{"formula": "orthorhombic ditin trioxide", "sg": "#63", "case": "temperature: 300", "xc": "Boltzmann equation in PET-MAD, on a structure that the potential relaxed and DFT didn't", "share of the lattice thermal conductivity that is tunnelling between modes at 300 K by the Boltzmann equation in a learned potential [%]": 3, "share of the heat-carrying phonons' scattering that is by four-phonon collisions at 300 K by the Boltzmann equation in a learned potential [%]": 8, "free path beyond which half of the heat is carried at 300 K by the Boltzmann equation in a learned potential [nm]": 49.9}
{"formula": "tetragonal KLi2PS4", "sg": "#121", "case": "temperature: 300", "xc": "Boltzmann equation in PET-MAD, on a structure that the potential relaxed and DFT didn't", "share of the lattice thermal conductivity that is tunnelling between modes at 300 K by the Boltzmann equation in a learned potential [%]": 7, "share of the heat-carrying phonons' scattering that is by four-phonon collisions at 300 K by the Boltzmann equation in a learned potential [%]": 12, "free path beyond which half of the heat is carried at 300 K by the Boltzmann equation in a learned potential [nm]": 19.6}
{"formula": "K4LiGaO4", "sg": "I222", "case": "temperature: 300", "xc": "Boltzmann equation in PET-MAD, on a structure that the potential relaxed and DFT didn't", "share of the lattice thermal conductivity that is tunnelling between modes at 300 K by the Boltzmann equation in a learned potential [%]": 37, "share of the heat-carrying phonons' scattering that is by four-phonon collisions at 300 K by the Boltzmann equation in a learned potential [%]": 16, "free path beyond which half of the heat is carried at 300 K by the Boltzmann equation in a learned potential [nm]": 3.2}
{"formula": "orthorhombic RbLa2AuTe4", "sg": "#63", "case": "temperature: 300", "xc": "Boltzmann equation in PET-MAD, on a structure that the potential relaxed and DFT didn't", "share of the lattice thermal conductivity that is tunnelling between modes at 300 K by the Boltzmann equation in a learned potential [%]": 24, "share of the heat-carrying phonons' scattering that is by four-phonon collisions at 300 K by the Boltzmann equation in a learned potential [%]": 20, "free path beyond which half of the heat is carried at 300 K by the Boltzmann equation in a learned potential [nm]": 10.1}
{"formula": "SrMg2TeO6", "sg": "Cmcm", "case": "temperature: 300", "xc": "Boltzmann equation in PET-MAD, on a structure that the potential relaxed and DFT didn't", "share of the lattice thermal conductivity that is tunnelling between modes at 300 K by the Boltzmann equation in a learned potential [%]": 4, "share of the heat-carrying phonons' scattering that is by four-phonon collisions at 300 K by the Boltzmann equation in a learned potential [%]": 4, "free path beyond which half of the heat is carried at 300 K by the Boltzmann equation in a learned potential [nm]": 24.7}
{"formula": "monoclinic CaZnPt2O6", "sg": "#12", "case": "temperature: 300", "xc": "Boltzmann equation in PET-MAD, on a structure that the potential relaxed and DFT didn't", "share of the lattice thermal conductivity that is tunnelling between modes at 300 K by the Boltzmann equation in a learned potential [%]": 3, "share of the heat-carrying phonons' scattering that is by four-phonon collisions at 300 K by the Boltzmann equation in a learned potential [%]": 7, "free path beyond which half of the heat is carried at 300 K by the Boltzmann equation in a learned potential [nm]": 46.2}
{"formula": "SrCu2O2", "sg": "I41/amd", "case": "temperature: 300", "xc": "Boltzmann equation in PET-MAD, on a structure that the potential relaxed and DFT didn't", "share of the lattice thermal conductivity that is tunnelling between modes at 300 K by the Boltzmann equation in a learned potential [%]": 15, "share of the heat-carrying phonons' scattering that is by four-phonon collisions at 300 K by the Boltzmann equation in a learned potential [%]": 19, "free path beyond which half of the heat is carried at 300 K by the Boltzmann equation in a learned potential [nm]": 7.2}
{"formula": "hexagonal barium dichloride", "sg": "#189", "case": "temperature: 300", "xc": "Boltzmann equation in PET-MAD, on a structure that the potential relaxed and DFT didn't", "share of the lattice thermal conductivity that is tunnelling between modes at 300 K by the Boltzmann equation in a learned potential [%]": 25, "share of the heat-carrying phonons' scattering that is by four-phonon collisions at 300 K by the Boltzmann equation in a learned potential [%]": 16, "free path beyond which half of the heat is carried at 300 K by the Boltzmann equation in a learned potential [nm]": 7.5}
{"formula": "monoclinic CaLa2S2I4", "sg": "#12", "case": "temperature: 300", "xc": "Boltzmann equation in PET-MAD, on a structure that the potential relaxed and DFT didn't", "share of the lattice thermal conductivity that is tunnelling between modes at 300 K by the Boltzmann equation in a learned potential [%]": 11, "share of the heat-carrying phonons' scattering that is by four-phonon collisions at 300 K by the Boltzmann equation in a learned potential [%]": 11, "free path beyond which half of the heat is carried at 300 K by the Boltzmann equation in a learned potential [nm]": 7.4}
{"formula": "rhombohedral Ti2Ru3Sb2", "sg": "#160", "case": "temperature: 300", "xc": "Boltzmann equation in PET-OMAD, on a structure that the potential relaxed and DFT didn't", "share of the lattice thermal conductivity that is tunnelling between modes at 300 K by the Boltzmann equation in a learned potential [%]": 1, "share of the heat-carrying phonons' scattering that is by four-phonon collisions at 300 K by the Boltzmann equation in a learned potential [%]": 3, "free path beyond which half of the heat is carried at 300 K by the Boltzmann equation in a learned potential [nm]": 46.1}
{"formula": "orthorhombic KCuPdO2", "sg": "#62", "case": "temperature: 300", "xc": "Boltzmann equation in PET-MAD, on a structure that the potential relaxed and DFT didn't", "share of the lattice thermal conductivity that is tunnelling between modes at 300 K by the Boltzmann equation in a learned potential [%]": 12, "share of the heat-carrying phonons' scattering that is by four-phonon collisions at 300 K by the Boltzmann equation in a learned potential [%]": 22, "free path beyond which half of the heat is carried at 300 K by the Boltzmann equation in a learned potential [nm]": 4.3}
{"formula": "orthorhombic Cs2BaCdSb2", "sg": "#26", "case": "temperature: 300", "xc": "Boltzmann equation in PET-OMAD, on a structure that the potential relaxed and DFT didn't", "share of the lattice thermal conductivity that is tunnelling between modes at 300 K by the Boltzmann equation in a learned potential [%]": 26, "share of the heat-carrying phonons' scattering that is by four-phonon collisions at 300 K by the Boltzmann equation in a learned potential [%]": 11, "free path beyond which half of the heat is carried at 300 K by the Boltzmann equation in a learned potential [nm]": 9.5}
{"formula": "orthorhombic La2NBrCl2", "sg": "#46", "case": "temperature: 300", "xc": "Boltzmann equation in PET-MAD, on a structure that the potential relaxed and DFT didn't", "share of the lattice thermal conductivity that is tunnelling between modes at 300 K by the Boltzmann equation in a learned potential [%]": 20, "share of the heat-carrying phonons' scattering that is by four-phonon collisions at 300 K by the Boltzmann equation in a learned potential [%]": 10}
{"formula": "cubic Mg3WN4", "sg": "#215", "case": "temperature: 300", "xc": "Boltzmann equation in PET-MAD, on a structure that the potential relaxed and DFT didn't", "share of the lattice thermal conductivity that is tunnelling between modes at 300 K by the Boltzmann equation in a learned potential [%]": 1, "share of the heat-carrying phonons' scattering that is by four-phonon collisions at 300 K by the Boltzmann equation in a learned potential [%]": 3, "free path beyond which half of the heat is carried at 300 K by the Boltzmann equation in a learned potential [nm]": 168.5}
{"formula": "In2Se3", "sg": "Cmc21", "case": "temperature: 300", "xc": "Boltzmann equation in PET-MAD, on a structure that the potential relaxed and DFT didn't", "share of the lattice thermal conductivity that is tunnelling between modes at 300 K by the Boltzmann equation in a learned potential [%]": 3, "share of the heat-carrying phonons' scattering that is by four-phonon collisions at 300 K by the Boltzmann equation in a learned potential [%]": 15, "free path beyond which half of the heat is carried at 300 K by the Boltzmann equation in a learned potential [nm]": 47.0}
{"formula": "monoclinic Cs2K2UO5", "sg": "#5", "case": "temperature: 300", "xc": "Boltzmann equation in PET-OMat, on a structure that the potential relaxed and DFT didn't", "share of the lattice thermal conductivity that is tunnelling between modes at 300 K by the Boltzmann equation in a learned potential [%]": 12, "share of the heat-carrying phonons' scattering that is by four-phonon collisions at 300 K by the Boltzmann equation in a learned potential [%]": 17, "free path beyond which half of the heat is carried at 300 K by the Boltzmann equation in a learned potential [nm]": 10.9}
{"formula": "rhombohedral NaRhO2", "sg": "#166", "case": "temperature: 300, grain: 20", "xc": "Boltzmann equation in PET-MAD, on a structure that the potential relaxed and DFT didn't", "share of the lattice thermal conductivity that is tunnelling between modes at 300 K by the Boltzmann equation in a learned potential [%]": 0.0, "share of the heat-carrying phonons' scattering that is by four-phonon collisions at 300 K by the Boltzmann equation in a learned potential [%]": 10, "free path beyond which half of the heat is carried at 300 K by the Boltzmann equation in a learned potential [nm]": 66.6, "mean lattice thermal conductivity in grains of 20 nm at 300 K by the Boltzmann equation in a learned potential [W/(m K)]": 10.52}
{"formula": "tetragonal CeZnAsN", "sg": "#129", "case": "temperature: 300", "xc": "Boltzmann equation in PET-OMat, on a structure that the potential relaxed and DFT didn't", "share of the lattice thermal conductivity that is tunnelling between modes at 300 K by the Boltzmann equation in a learned potential [%]": 3, "share of the heat-carrying phonons' scattering that is by four-phonon collisions at 300 K by the Boltzmann equation in a learned potential [%]": 7, "free path beyond which half of the heat is carried at 300 K by the Boltzmann equation in a learned potential [nm]": 14.1}
{"formula": "orthorhombic Ga3AsS3", "sg": "#25", "case": "temperature: 300", "xc": "Boltzmann equation in PET-MAD, on a structure that the potential relaxed and DFT didn't", "share of the lattice thermal conductivity that is tunnelling between modes at 300 K by the Boltzmann equation in a learned potential [%]": 1, "share of the heat-carrying phonons' scattering that is by four-phonon collisions at 300 K by the Boltzmann equation in a learned potential [%]": 11, "free path beyond which half of the heat is carried at 300 K by the Boltzmann equation in a learned potential [nm]": 96.0}
{"formula": "rhombohedral potassium lanthanum sulfide", "sg": "#166", "case": "temperature: 300", "xc": "Boltzmann equation in PET-MAD, on a structure that the potential relaxed and DFT didn't", "share of the lattice thermal conductivity that is tunnelling between modes at 300 K by the Boltzmann equation in a learned potential [%]": 2, "share of the heat-carrying phonons' scattering that is by four-phonon collisions at 300 K by the Boltzmann equation in a learned potential [%]": 9, "free path beyond which half of the heat is carried at 300 K by the Boltzmann equation in a learned potential [nm]": 18.8}
{"formula": "orthorhombic MgZnNBr", "sg": "#63", "case": "temperature: 300", "xc": "Boltzmann equation in PET-MAD, on a structure that the potential relaxed and DFT didn't", "share of the lattice thermal conductivity that is tunnelling between modes at 300 K by the Boltzmann equation in a learned potential [%]": 5, "share of the heat-carrying phonons' scattering that is by four-phonon collisions at 300 K by the Boltzmann equation in a learned potential [%]": 18, "free path beyond which half of the heat is carried at 300 K by the Boltzmann equation in a learned potential [nm]": 8.9}
{"formula": "Dy2Ge2O7", "sg": "P21/c", "case": "temperature: 300", "xc": "Boltzmann equation in PET-OMat, on a structure that the potential relaxed and DFT didn't", "share of the lattice thermal conductivity that is tunnelling between modes at 300 K by the Boltzmann equation in a learned potential [%]": 30, "share of the heat-carrying phonons' scattering that is by four-phonon collisions at 300 K by the Boltzmann equation in a learned potential [%]": 11, "free path beyond which half of the heat is carried at 300 K by the Boltzmann equation in a learned potential [nm]": 6.8}
{"formula": "orthorhombic CsZnGaSe3", "sg": "#38", "case": "temperature: 300", "xc": "Boltzmann equation in PET-MAD, on a structure that the potential relaxed and DFT didn't", "share of the lattice thermal conductivity that is tunnelling between modes at 300 K by the Boltzmann equation in a learned potential [%]": 25, "share of the heat-carrying phonons' scattering that is by four-phonon collisions at 300 K by the Boltzmann equation in a learned potential [%]": 17, "free path beyond which half of the heat is carried at 300 K by the Boltzmann equation in a learned potential [nm]": 7.6}
{"formula": "orthorhombic RbCaI3", "sg": "#62", "case": "temperature: 300", "xc": "Boltzmann equation in PET-MAD, on a structure that the potential relaxed and DFT didn't", "share of the lattice thermal conductivity that is tunnelling between modes at 300 K by the Boltzmann equation in a learned potential [%]": 35, "share of the heat-carrying phonons' scattering that is by four-phonon collisions at 300 K by the Boltzmann equation in a learned potential [%]": 21, "free path beyond which half of the heat is carried at 300 K by the Boltzmann equation in a learned potential [nm]": 2.3}